Calculated properties

Compound & Symmetry & Method & Remark & Result \\
\hline
Bi$_2$Te$_3$(0001)/CaTiO$_3$(010) heterojunction & - & r2SCAN+rVV10 with HSE06 band edges & - & valence band offset ΔE$_v$ (positive if lower in CaTiO$_3$) 0.239 eV; conduction band offset ΔE$_c$ (positive if lower in CaTiO$_3$) -3.43 eV \\
Cmc21 Ag2GeS3(010) on P63/mmc MoSe2(0001) & - & r2SCAN+rVV10 & - & interfacial work of separation 0.308 J/m^2; shortest interfacial contact distance 3.24 Å; interface dipole Δ 0.103 eV \\
Pt(111)/La$_2$O$_2$Se(0001), lattice match 3 & - & r2SCAN+rVV10 & this method failed a lab check: work of separation & interfacial work of separation 1.47 J/m^2 \\
AgInO$_2$(01-12) with an YSi(111) overlayer & - & r2SCAN+rVV10 with HSE06 band edges & this method failed a lab check: a barrier's change between two metals on one substrate & Schottky barrier to the conduction band -0.372 eV; Schottky barrier to the valence band 1.99 eV \\
Rb$_2$HgO$_2$(001)/WSe$_2$(0001) & - & r2SCAN+rVV10 & - & interfacial work of separation 0.264 J/m^2; shortest interfacial contact distance 3.59 Å; interface dipole Δ -1.36 eV \\
MgAl$_2$Se$_4$/MoSe$_2$ van der Waals heterostructure & - & r2SCAN+rVV10 & - & interlayer adhesion energy 14.0 meV/Å^2; van der Waals gap 3.53 Å; interface dipole Δ -0.103 eV \\
In(101) bonded to ZrO$_2$(−111) (baddeleyite structure) & - & r2SCAN+rVV10 & - & interlayer distance at the interface 2.22 Å \\
InPS$_4$(100)/InP(100) heterojunction & - & r2SCAN+rVV10 with HSE06 band edges & - & valence band offset ΔE$_v$ (positive if lower in InP) -1.07 eV; conduction band offset ΔE$_c$ (positive if lower in InP) 1.01 eV \\
C14 VBe$_2$ (0001) surface & - & r2SCAN & - & surface energy σ 2.82 J/m^2 \\
LaZn(110)/CdZnTe$_2$(100) [zincblende (110)] & - & r2SCAN+rVV10 & - & shortest interfacial contact distance 2.59 Å; interface dipole Δ -1.09 eV \\
Ba2HgIn3 & Cm & r2SCAN & - & magnetic moment 0.00 μB per atom \\
P4/mmm Ca3BN3(110) on P3221 SiO2(10-10) & - & r2SCAN+rVV10 & - & shortest interfacial contact distance 1.69 Å \\